{"compound": "Li2PbGeS2Se2", "space_group": "P2", "method": "r2SCAN meta-GGA", "electron band mass [m_e]": 0.38}
{"compound": "orthorhombic SiP2", "space_group": "Pnma", "system": "sheet, 2 layers", "method": "r2SCAN+D3(BJ)", "electron band mass [m_e]": 0.26}
{"compound": "AcZnPO", "space_group": "P4/nmm, No. 129", "method": "HISS", "electron band mass [m_e]": 0.25}
{"compound": "N2S3Cl2", "space_group": "P21", "system": "sheet, 2 layers", "method": "HSE03", "electron band mass [m_e]": 0.95}
{"compound": "Cd2Ga8Sb8TeS", "space_group": "Pm, No. 6", "method": "r2SCAN meta-GGA", "electron band mass [m_e]": 0.03}
{"compound": "Y4N2Br5Cl", "space_group": "Cm, No. 8", "method": "DFT (PBEsol)", "electron band mass [m_e]": 1.22}
{"compound": "Ag4MoWO8", "space_group": "F-43m, No. 216", "method": "r2SCAN meta-GGA", "electron band mass [m_e]": 0.71}
{"compound": "NaCu3ZrTeSeS2", "space_group": "Cm, No. 8", "method": "DFT-LDA", "electron band mass [m_e]": 0.29}
{"compound": "InGa3Sc2N6", "space_group": "R3, No. 146", "method": "DFT (PBEsol)", "electron band mass [m_e]": 0.20}
{"compound": "CaSn2S5", "space_group": "Pmmn, No. 59", "system": "nanosheet, thickness of 3 layers", "method": "rVV10", "electron band mass [m_e]": 0.27}
{"compound": "Li4Si2Se5S", "space_group": "Cm", "method": "DFT-LDA", "electron band mass [m_e]": 0.50}
{"compound": "ZrHf2Se6", "space_group": "P-31m, No. 162", "method": "r2SCAN meta-GGA", "electron band mass [m_e]": 0.50}
{"compound": "MgBeSi2P4", "space_group": "I-4, No. 82", "method": "optB86b-vdW", "electron band mass [m_e]": 0.40}
{"compound": "WMoS3Se", "space_group": "C2/m, No. 12", "system": "nanosheet, 1-layer slab", "method": "r2SCAN+rVV10", "electron band mass [m_e]": 0.41}
{"compound": "SbSeCl", "space_group": "R-3m, No. 166", "method": "PBEsol+D3(BJ)", "electron band mass [m_e]": 0.24}
{"compound": "Li2AlGaSeTe3", "space_group": "P1, No. 1", "method": "HSE06 hybrid DFT", "remark": "doubtful", "electron band mass [m_e]": 0.54}
{"compound": "WMoS2Te2", "space_group": "Pm", "method": "DFT-LDA", "remark": "doubtful", "electron band mass [m_e]": 0.46}
{"compound": "Ga3Al2NP4", "space_group": "Cm, No. 8", "method": "DFT (PBEsol)", "electron band mass [m_e]": 0.15}
{"compound": "AgAuO3", "space_group": "Cc, No. 9", "method": "DFT (PBEsol)", "electron band mass [m_e]": 1.12}
{"compound": "Cu2MoSe4", "space_group": "I-42m", "system": "sheet, 2 layers", "method": "DFT-LDA", "electron band mass [m_e]": 0.90}
{"compound": "Au4In4Te3Se5", "space_group": "P1, No. 1", "method": "r2SCAN meta-GGA", "electron band mass [m_e]": 0.36}
{"compound": "BaSr2O3", "space_group": "Immm", "method": "DFT (PBEsol)", "remark": "doubtful", "electron band mass [m_e]": 0.50}
{"compound": "Cs2K2CdP2", "space_group": "R-3m, No. 166", "method": "DFT (PBEsol)", "electron band mass [m_e]": 0.30}
{"compound": "RbSbS2", "space_group": "P-1", "method": "DFT (PBEsol)", "remark": "doubtful", "electron band mass [m_e]": 0.76}